{"compound": "CuCl2(001)", "system": "reaction Cu(acnac)2* → Cu vacancy + Cu(acnac)2(g) (acnac = 4-iminopent-2-en-2-olate) at a top Cu atom (originally bonded to 4 Cl), 1.67 nm² cell", "method": "RPBE//r2SCAN+rVV10", "remark": "not checked against measurements; a lower magnetic state may exist; a state is an ion pair, not a neutral adsorbed molecule; a state may be metastable; an electron also moves, which the equation doesn't show; its electronic state is in doubt", "energy required for desorption of the etch product [eV]": 0.31}
{"compound": "unpassivated (110) face of rutile-structured SnO2", "system": "ordered monolayer of the thiol C12H10S (R-SH → RS* + H*, R = biphenyl-4-yl, H* on a surface anion), 3.11 molecules/nm², 2 per cell", "method": "optB88-vdW on rev-vdW-DF2 geometries", "remark": "not checked against measurements; sensitive to the slab's thickness", "grafting energy per molecule from the vapour onto the ungrafted surface (favourable when negative) [eV]": -2.65}
{"compound": "NbI5* → NbI4* + I* step on Si-terminated NbSi2(10-12) at a CH3 precoverage of 6.5 nm⁻²", "system": "A = 1.53 nm²", "method": "harmonic transition-state theory on r2SCAN+rVV10//rev-vdW-DF2", "remark": "the same calculation in rev-vdW-DF2 missed its lab check on clean surfaces' barriers; the barrier may be far too high, as the path may not begin at the reactant's lowest pose; the surface itself rearranges; the layer rearranges into a higher form than its reference, and a lower one may exist; may include a further rebuilding of the surface; may be too fast, as any rise to the separated fragments isn't counted", "log10 of the reactive uptake coefficient at 300 °C, excluding site blocking by the layer": -15.5}
{"compound": "I-doped SnO2 (P42/mnm, 1.04% of O sites substituted, 5.7×10²⁰ cm⁻³)", "system": "neutral dopant array, unrelaxed cell (undoped r2SCAN lattice), site symmetry m, SOC off", "method": "TASK on r2SCAN geometries", "remark": "not checked against measurements; another form is close in energy, and other methods may prefer it", "cell volume times rms matrix element of the dopant potential between conduction states separated by 0.57 Å⁻¹ and lying 1.07 eV from the band edge [eV Å³]": 100}
{"compound": "uncovered (111) face of platinum", "system": "Si atom (in SiH; bonded to H, and to 3 Pt of the surface) of reacted SiH4 (split into SiH (on Pt) and 3 × H (on Pt)), adsorbate coverage of 0.94 per nm²", "method": "RPBE ΔSCF on r2SCAN+rVV10 geometries", "remark": "not checked against measurements; other products may be lower", "work-function-corrected Si 2p3/2 binding energy shift vs. Si with 4 bonded H neighbours in SiH4 vapour (Φ of the adsorbate-free surface added) [eV]": -1.87}
{"compound": "clean monoclinic ZrO2(001)", "system": "ordered monolayer of the phosphonic acid C8H19O3P (R-PO(OH)2 → RPO3H* + H*, R = octyl, H* on a surface anion), 2.48 molecules/nm², 2 per cell", "method": "optB88-vdW on rev-vdW-DF2 geometries", "remark": "not checked against measurements; the surface may rebuild to a lower form; protons moved, so the layer isn't quite the equation's product; includes a rearrangement of the surface", "grafting energy per molecule from the vapour onto the ungrafted surface (favourable when negative) [eV]": -4.40}
{"compound": "cubic zinc monosulfide", "system": "silver substitutional on zinc neighboring a missing zinc atom (AgZn–VZn), lowest-energy configuration for each charge state", "method": "HSE06", "remark": "the pair may not be bound; not checked against measurements", "P_min (q = -3, EF at VBM), lowest principal value of the elastic dipole tensor Pij (P > 0 for expansion) [eV]": 0.4, "intermediate principal value of the force dipole tensor (elastic dipole, positive for dilation of the crystal) in the -3 charge state, EF at the valence band top [eV]": 1.0, "elastic dipole tensor, max. principal value (q = -3, EF at VBM, > 0 for expansion) [eV]": 1.5}
{"compound": "tetragonal SrTiO3", "space_group": "I4/mcm", "system": "Pt on Ti's site, charge +1, spin 1/2, about C1 symmetry, nucleus: O with 1 Pt at 1.93 Å, 1 Ti at 2.07 Å and 3 Sr at 2.64 to 2.78 Å, 1.93 Å from the atom with the most spin", "method": "PBEsol on HSE06 geometries", "remark": "some of the distortion may be the host's own", "a_iso(¹⁷O) [MHz]": -4.19, "¹⁷O dipolar hyperfine coupling T (A∥ = a_iso + 2T) [MHz]": -19.7, "electric quadrupole interaction constant eQV_zz/h of O-17 [MHz]": -6.58, "spin-up minus spin-down electron count in the atom's Voronoi cell [electrons]": 0.132}
{"compound": "GaN (gallium mononitride)", "system": "cadmium substitutional on gallium neighboring a missing gallium atom (CdGa–VGa), total magnetization (μB): 0 for q = 0, 1 for q = -1, metastable minimum for q = -1", "method": "HISS", "remark": "the same atoms are lower as another defect; this method missed its lab check", "(-/0) acceptor level above the valence band [eV]": 2.24, "(-/0) acceptor level below the conduction band [eV]": 1.82}
{"compound": "vacancy of O at the head-to-tail 90° domain wall on (011) in polar orthorhombic (Pca21) Hf0.5Zr0.5O2", "system": "a twin that exchanges b and c, by the operation (a,c,b), cations ordered in planes that alternate along a, charge 0, defect at (0.25, 0.75, 0.75) of the non-polar parent's cell, 3-fold O site, one defect per 75 Å² of wall", "method": "r2SCAN on r2SCAN+rVV10 geometries", "remark": "not checked against measurements", "absolute energy difference between the two domains [eV]": 0.000}
{"compound": "HfZrO4 (hafnium zirconate)", "space_group": "Pc", "system": "aluminum substitutional on zirconium neighboring interstitial hydrogen (Al_Zr–H_i), total magnetization (μB): 1 for q = +1, 0 for q = 0", "method": "HSE06", "remark": "the same atoms are lower as another defect; such barriers missed their lab check, and real ones can be far lower", "classical thermal barrier for electron capture from the 1D configuration-coordinate model, starting charge state +1 [eV]": 1.51}
{"compound": "hydroxylated α-cristobalite SiO2(101) (single silanols, 4.9 OH/nm²)", "system": "band of the skeletal bend at Mo bonded to five C and O (mixed with the skeletal bend at C bonded to Mo and O; 2 modes per cell) at the reacting site after the step Mo(CO)6 → Mo(CO)5* + CO, simulation cell of 1.6 nm²", "method": "r2SCAN+rVV10", "remark": "the product may have lower forms", "band composition (share of the assigned motion) [%]": 47}
{"compound": "initially unpassivated InP(110) with iodine adsorbed to an areal density of 1.4 atoms/nm²", "system": "reaction I(g) → I(surface), cell area 1.47 nm²", "method": "rev-vdW-DF2//r2SCAN+rVV10", "remark": "r2SCAN+rVV10 missed its lab check on metals", "average reaction energy from zero to this coverage [eV]": -2.20}
{"compound": "one H2 molecule on free-standing monolayer H-phase MoS2 with a seven-atom vacancy of one Mo and its six S neighbours", "method": "RPBE-D3(0) on r2SCAN+rVV10 geometries", "remark": "r2SCAN+rVV10 missed its lab check on the few such cases measured; the molecule can also react with the sheet", "adsorption energy at the physisorption minimum (negative for binding) [eV]": -0.075}
{"compound": "In-Ga-Zn oxide (amorphous, 2:1:3 metal atomic ratio)", "system": "Zn atom (bonded to 4 O; 2.53 Å from the defect) at interstitial H (charge +1; as a hydroxyl; nearest metals In at 2.4 Å, Zn at 2.4 Å, Zn at 2.5 Å, Zn at 2.6 Å and Zn at 2.7 Å)", "method": "HSE06 on r2SCAN geometries", "remark": "such values missed their lab check; a learned potential made the glass", "⁶⁷Zn NMR quadrupolar coupling parameter C_Q [MHz]": -11.1}
{"compound": "freestanding (110)-oriented film of rocksalt AlN (Fm-3m, 10 cation layers thick)", "system": "double-sided adsorption, 2 HF per side per (2×2) cell of 46 Å²", "method": "one-shot HSE06 on r2SCAN+rVV10 orbitals and geometries", "remark": "not checked against measurements; sensitive to the arrangement of H; the k-mesh can miss a band edge", "average ionization potential of the two surfaces [eV]": 5.62, "χ (mean of both faces) [eV]": 2.10, "computed bandgap (counting any surface states) [eV]": 3.5}